First-principles data

At the DFT (r2SCAN) level, InHfS2 (R-3m) shows a ΔEf of -1.27 eV per atom.
At the DFT (r2SCAN) level, SrCdClF3 (P4/nmm) shows a ΔEf of -3.03 eV per atom.
According to DFT (r2SCAN), Cs3YF6 (Fm-3m) has a ΔEf of -3.53 eV per atom.
At the r2SCAN+rVV10 level, CsTl4Cl5 (P4/m) shows a ΔEf of -1.43 eV per atom.